DFT results

Within r²SCAN, the V$_5$Se$_8$(20-1) surface in C2/m (remark: on (20−1), next to V) is found to have a r2SCAN activation energy for N$_2$ dissociation from the gas phase of 3.17 eV, a kinetic barrier to dissociation of surface-bound N$_2$ with the r2SCAN meta-GGA of 4.08 eV and a r2SCAN TS energy for N$_2$ dissociation relative to the gas-phase molecule and clean surface of 3.169 eV.
the LuRh$_3$C(110) surface in Pm-3m was studied in r²SCAN, where its surface energy γ equals 2.1 J m⁻².
An oxygen self-interstitial in spinel magnesium orthogermanate was studied in r²SCAN, against HSE06's band edges, where its defect donor level below the conduction band edge equals 3.91 eV, its acceptor energy level E$_A$ measured from the top of the valence band equals 4.16 eV and its deepest defect transition level, from the nearer of the VBM and CBM equals 1.32 eV.
Within r²SCAN+rVV10, the Bi$_4$As$_2$S$_3$(0001) surface in P-3m1 is found to have an ionization potential of 6.2 eV.
Within GGA-PBEsol, Y2Si3O3N4 in P-421m is found to have a total magnetic moment per atom of 0.0 Bohr magnetons per atom.
CsNi(SCN)$_3$ in P2$_1$/c was studied in r²SCAN+rVV10, where its ρ equals 2.72 g cm⁻³, its decomposition energy (negative if stable) equals 211 meV per atom and its cohesive energy equals 4.92 eV atom⁻¹.
the Ba$_3$Pt(010) surface in Cmmm was studied in r²SCAN, where its work function φ equals 2.3 eV.
BaCuTeF in P4/nmm was studied in r²SCAN+rVV10, where its mean atomic volume equals 23 Å^3/atom.
L12-ordered CoPd$_3$ was studied in r²SCAN, where its mean energy for a set of vacant lattice sites equals 1.15 eV.
Within r²SCAN, the W$_3$Al(210) surface in Pm-3n is found to have a surface energy γ of 3.2 J m⁻².
Within r²SCAN, the AuScW$_2$O$_8$(010) surface in P2/c is found to have an ionization potential of 7.3 eV.
Sc$_6$AsS$_3$ in C2/m was studied in r²SCAN, where its bulk modulus K equals 80 GPa.
FeCo7 in Im-3m was studied in r²SCAN, where its formation energy from the elements equals -0.1 eV atom⁻¹.
Bi$_2$Mg$_4$O$_9$ in P-3c1 was studied in r²SCAN+rVV10, where its Wulff shape elongation equals 1, its flatness of the minimum-surface-energy crystal shape equals 1.02, its fractional area of the dominant set of symmetry-equivalent faces on the Wulff polyhedron equals 48 %, its surface energy weighted by Wulff facet area fractions equals 1.52 J m⁻², its formation energy at a particle size of 5 nm equals -1.963 eV atom⁻¹ and its Wadell sphericity of the Wulff polyhedron equals 0.964.
The (0001) surface of Er5Si3 in P63/mcm was studied in r²SCAN, where its surface energy γ equals 1.3 J m⁻².
V$_6$O$_{13}$ (hexavanadium tridecaoxide) in C2/m was studied in r²SCAN+U, where its shear modulus μ equals 74 GPa and its elastic modulus (E) equals 194 GPa.
CaAg$_2$Se$_2$ in P-3m1 was studied in rev-vdW-DF2, where its formation energy from the elements equals -0.8 eV atom⁻¹.
Within r²SCAN+rVV10, AuInSe$_2$ in Ibam is found to have a total magnetic moment per atom of 0.0 Bohr magnetons per atom.
Tb$_{32}$ZnPo$_{31}$ in Pm-3m was studied in r²SCAN+rVV10 (remark: 4f moments left out), where its total magnetic moment per atom equals 0.0 Bohr magnetons per atom.
Within HSE, 1T-platinum disulfide is found to have a calculated bandgap of 1.2 eV. Experiment gives it a band gap of 0.95 eV (layer-type structure).
the Mn$_2$VO$_5$(102) surface in Pnma was studied in r²SCAN+rVV10, where its surface energy γ equals 0.8 J m⁻².
Within r²SCAN, MgZn4S5 in I-4 is found to have a total magnetic moment per atom of 0.0 Bohr magnetons per atom.
Within r²SCAN+rVV10, zinc-blende BePo in F-43m is found to have a bulk modulus K of 52 GPa.
Within r²SCAN, CaCuVO$_4$ in Cmcm is found to have a formation energy from the elements of -2.4 eV atom⁻¹.